Computed values

Compound & Symmetry & Theory & Remark & Result & measured \\
\hline
Ba-Sr-Zn compound Ba$_5$SrZn$_4$ & P4/mmm, #123 & DFT (r2SCAN) & metallic, and in good metals electrons carry most of the heat & ratio of bulk to shear moduli (K/G) 1.42; speed of longitudinal sound waves 2.81 km/s; v$_t$ 1.70 km/s; mean sound velocity v$_m$ 1.87 km/s; Debye temperature T$_D$ 165 K; lower limit of lattice thermal conductivity 0.30 W/m·K & - \\
Cu$_3$Mg$_3$As$_4$O$_{16}$ & P2$_1$/c, #14 & r2SCAN shifted to the HSE06 gap & - & index of refraction at 589 nm along a principal axis tilted 10° from a 1.74; real part of the refractive index for E ∥ b at 589 nm 1.80; refractive index at 589 nm at 12° to the c axis 1.85 & - \\
barium platinum sulfide (BaPt$_2$S$_4$) & P2$_1$/m, #11 & DFT (r2SCAN) & - & valence-band separation E$_{v1}$ − E$_{v2}$ 0.00 eV & - \\
barium aluminum osmium oxide (Ba$_2$AlOsO$_6$) & Fm-3m, #225 & DFT (r2SCAN) & - & formation enthalpy -2.55 eV per atom & - \\
telluronevskite (Bi$_3$TeSe$_2$) & P-3m1, #164 & r2SCAN+rVV10 & - & V$_{zz}$ at the Te nucleus 2.84 ×10²¹ V/m²; Te quadrupolar asymmetry parameter η$_Q$ 0.00 & - \\
gold indium tin antimonide (Au$_7$In$_2$SnSb$_2$) & C2/m, #12 & DFT (r2SCAN) & - & lightness (L*) 88; a* coordinate in CIELAB color space 0.00; b* value 4; chroma (C*$_{ab}$) 4 & - \\
vanadium nickel phosphide (V$_3$Ni$_4$P$_4$) & Pm, #6 & DFT (r2SCAN) & - & V 3d contribution to N(E$_F$) in states per eV per V atom 0.78; Ni 3d contribution to N(E$_F$) in states per eV per Ni atom 0.21; P 3p contribution to N(E$_F$) in states per eV per P atom 0.071 & - \\
LaYMg2Au4 & R-3m & DFT (r2SCAN) & - & V/N 22.1 Å^3/atom & - \\
barium platinum zirconium oxide (Ba$_2$PtZrO$_6$) & Fm-3m, #225 & hybrid DFT (HSE06) & - & calculated band gap 3.32 eV & - \\
cesium copper actinium fluoride (Cs$_2$Cu$_3$AcF$_{12}$) & R-3m, #166 & DFT (r2SCAN) & - & formation enthalpy -2.71 eV per atom & - \\
Mg-Ir-Zn compound Mg$_2$IrZn & Pmmn, #59 & DFT (r2SCAN) & - & N(E$_F$) with SOC 0.37 per eV per atom; cohesive energy including spin-orbit coupling 3.14 eV per atom & - \\
lanthanum calcium borate & C2, #5 & DFT (r2SCAN) & - & shear modulus 59.4 GPa; E-modulus 152 GPa; Poisson's ratio 0.28; crystallographic density D$_x$ 3.66 g/cm³; bulk modulus 113 GPa; universal elastic anisotropy index 1.5 & density = 3.665 g/cm³ (single crystal, calculated from X-ray cell) \\
sodium magnesium manganese chloride (Na$_2$MgMnCl$_6$) & R3, #146 & r2SCAN+U & - & average atomic basin volume of sodium from Bader analysis 9.4 Å³; average atomic basin volume of magnesium from Bader analysis 5.6 Å³; average atomic basin volume of manganese from Bader analysis 11.5 Å³; average atomic basin volume of chlorine from Bader analysis 31.5 Å³ & - \\
Au1 La3 N1 & Pnma, #62 & r2SCAN+rVV10 & - & V/N 25.3 Å^3/atom & - \\
Ti4MoCu & P4/mmm & DFT (r2SCAN) & - & average atomic basin volume of titanium from Bader analysis 13.3 Å³; average atomic basin volume of molybdenum from Bader analysis 22.0 Å³; average atomic basin volume of copper from Bader analysis 19.2 Å³ & - \\
LiPuVF6 & P-31c & r2SCAN+U shifted to the HSE06 gap & - & calculated excess of the optical onset over the energy gap 0.01 eV; direct-transition absorption onset at α = 10 × 10⁴ cm⁻¹ 2.73 eV; α$_{dir}$(589 nm) 0.00 per μm; limiting efficiency of a 0.5-micrometre-thick solar cell based on the direct absorption spectrum 5.6 % & - \\
SnHgCu$_2$Se$_2$S$_2$ & Fmm2, #42 & DFT (r2SCAN) & - & r2SCAN-calculated gap in the absence of spin-orbit effects 0.07 eV & - \\
zirconium zinc antimonide (Zr$_5$ZnSb$_3$) & P6$_3$/mcm, #193 & DFT (r2SCAN) & - & number of 5p electrons per antimony atom in filled states 3.6; centroid of the occupied Sb 5p PDOS (E$_F$ = 0) -3.78 eV & - \\
C$_{15}$H$_{14}$FNO$_2$ & C2, #5 & hybrid DFT (HSE06) & - & calculated E$_g$ (direct) 3.75 eV; calculated E$_g$^SOC 3.54 eV & - \\
Ni3Rh3Pt2 & Pmmm & DFT (r2SCAN) & - & shortest Ni–Pt bond length 2.61 Å; shortest Ni–Rh bond length 2.63 Å; shortest Rh–Rh distance 2.63 Å & - \\
Sr-Sc-Au compound SrScAu$_2$ & Fm-3m, #225 & DFT (r2SCAN) & - & position of the reflectivity dip 460 nm; R$_{min}$ at the reflectivity dip 42 % & - \\
cesium erbium copper selenide (CsEr$_2$Cu$_3$Se$_5$) & Cmcm, #63 & DFT (r2SCAN) & - & average atomic basin volume of cesium from Bader analysis 33.3 Å³; average atomic basin volume of erbium from Bader analysis 15.3 Å³; average atomic basin volume of copper from Bader analysis 15.0 Å³; average atomic basin volume of selenium from Bader analysis 29.7 Å³ & - \\
La$_3$P$_2$Te & P-3m1, #164 & r2SCAN+rVV10 & - & maximum ρλ over the transport axes 106 ×10⁻¹⁶ Ω m² & - \\
scandium hafnium bismuth antimonide (Sc$_2$Hf$_2$BiSb) & I4mm, #107 & DFT (r2SCAN) & - & shear modulus 41.6 GPa; E-modulus 108 GPa; Poisson's ratio 0.30; crystallographic density D$_x$ 9.25 g/cm³; bulk modulus 88.9 GPa; universal elastic anisotropy index 0.57 & - \\
La-Rh-Cu-Al compound LaRhCuAl$_5$ & Imm2, #44 & DFT (r2SCAN) & - & shear modulus 58.4 GPa; E-modulus 146 GPa; Poisson's ratio 0.25; crystallographic density D$_x$ 5.10 g/cm³; bulk modulus 98.8 GPa; universal elastic anisotropy index 0.17 & - \\
thallium tungsten bromide (TlWBr$_6$) & C2/c, #15 & r2SCAN+U+rVV10 & - & average atomic basin volume of thallium from Bader analysis 28.7 Å³; average atomic basin volume of tungsten from Bader analysis 13.3 Å³; average atomic basin volume of bromine from Bader analysis 35.1 Å³ & - \\
C12H12CoN8O2 & P21/c & r2SCAN+rVV10 & - & number of 3d electrons per cobalt atom in filled states 7.3; band center ε_3d − E$_{VBM}$ of occupied Co states -1.90 eV; number of 2p electrons per carbon atom in filled states 2.6; band center ε_2p − E$_{VBM}$ of occupied C states -5.80 eV; number of 2p electrons per oxygen atom in filled states 4.6; band center ε_2p − E$_{VBM}$ of occupied O states -4.86 eV & - \\
Sc-In-Al compound Sc$_5$InAl$_2$ & I4/mcm, #140 & DFT (r2SCAN) & - & number of 3p electrons per aluminum atom in filled states 2.7; centroid of the occupied Al 3p PDOS (E$_F$ = 0) -1.85 eV & - \\
C$_{11}$H$_8$N$_3$NiS$_4$ & P-1, #2 & hybrid DFT (HSE06) & - & magnitude of the largest Ni magnetic moment within atomic spheres 0.34 μB & - \\
YZr2Ga4 & I4/mmm & DFT (r2SCAN) & - & V/N 19.9 Å^3/atom & - \\
Y-In-Sn compound Y$_2$InSn & Amm2, #38 & DFT (r2SCAN) & - & bare plasma frequency ω$_{pl}$ 3.36 eV; root mean square (RMS) electron velocity on the Fermi surface 4.19 ×10⁵ m/s; resistivity–mean free path product (ρλ) 19.2 ×10⁻¹⁶ Ω m²; ω$_p$,min 2.09 eV; maximum plasma frequency 4.57 eV; ρ × λ (best axis) 10.4 ×10⁻¹⁶ Ω m² & - \\
Ti6FeCo & I4/mmm & DFT (r2SCAN) & - & Ti 3d contribution to N(E$_F$) in states per eV per Ti atom 1.04; Fe 3d contribution to N(E$_F$) in states per eV per Fe atom 0.37; Co 3d contribution to N(E$_F$) in states per eV per Co atom 0.30 & - \\